Simulation summary

| formula | space group | system | method | E$_{f}$ [eV atom⁻¹] |
|---|---|---|---|---|
| monoclinic Ru$_{4}$Th$_{3}$La | P2$_{1}$/m, monoclinic | no spin | DFT-r2SCAN | -0.44 |
| hexagonal OsRuB$_{2}$ | P-6m2, hexagonal | - | DFT-r2SCAN | -0.31 |